Q: What does DFT (PBE) give for CoCs₅O₄ (No. 82)?
A: The theoretical energy gap is 0.00 eV.

Task: estimate the r2SCAN meta-GGA result for CsSiBS₄ (No. 82).
Answer: total magnetic moment per atom 0.00 μB per atom

Task: estimate the r2SCAN meta-GGA result for TiPdP8 (P-31c).
Answer: modulus of rigidity (G) 81.6 GPa and modulus of elasticity 189 GPa

Q: What does r²SCAN+rVV10 give for GaSiSe (No. 166)?
A: The volumetric mass density is 4.00 g/cc, the E_hull (compound itself excluded from the hull) is 16 meV per atom and the energy of cohesion is 3.95 eV/atom.

Task: estimate the r2SCAN meta-GGA result for RaSr2TeO6 (R3).
Answer: atomic volume 15.8 Å^3/atom

Task: estimate the r²SCAN+rVV10 result for PbLuCuTe3 (Cmcm).
Answer: volumetric mass density 8.21 g/cc, E_hull (compound itself excluded from the hull) 24 meV per atom and energy of cohesion 4.02 eV/atom

Task: estimate the r2SCAN meta-GGA result for Cu2HgPdO4 (C2).
Answer: heat of formation -0.57 eV/atom

Experiment gives ZrO2 (phase not stated) a formation enthalpy of -258.2 kcal/mol (298 K).
Q: What does DFT (PBE) give for ZrO₂ (No. 51)?
A: The heat of formation is -3.28 eV/atom.

Q: What does r²SCAN+rVV10 give for PdPb₂Br₆ (No. 14)?
A: The volumetric mass density is 5.70 g/cc, the E_hull (compound itself excluded from the hull) is 61 meV per atom and the energy of cohesion is 2.95 eV/atom.

Q: What does r2SCAN meta-GGA give for BiPtCe (No. 186)?
A: The heat of formation is -1.03 eV/atom.

When LuAgTe2 (trigonal, CuScS2 type, P3m1) is measured, the density is 8.06 g/cm³ (X-ray).
Q: What does HSE06 hybrid DFT give for LuAgTe₂ (No. 166)?
A: The theoretical min. direct gap is 2.54 eV, the volumetric mass density is 7.82 g/cc and the E_hull (compound itself excluded from the hull) is 61 meV per atom.

Q: What does r²SCAN+rVV10 give for InCd₂LiSe₄ (No. 7)?
A: The volumetric mass density is 5.08 g/cc and the energy of cohesion is 3.09 eV/atom.

Q: What does r2SCAN meta-GGA give for AgC (No. 187)?
A: The r2SCAN electronic dielectric constant is 4.77.

Task: estimate the DFT (PBE) result for CoCs₃I₅ (No. 140).
Answer: maximum local moment m_max 2.30 μ_B, magnetization 0.00 T and min(E_non-FM) − EFM -1 meV per magnetic atom

Task: estimate the r2SCAN meta-GGA result for TiInB (R-3m).
Answer: atomic volume 14.6 Å^3/atom

Experimentally, PbClF (P4/nmm) has a formation enthalpy of -534.7 kJ/mol (298 K).
Task: estimate the HSE06 hybrid DFT result for matlockite (PbClF).
Answer: heat of formation -1.85 eV/atom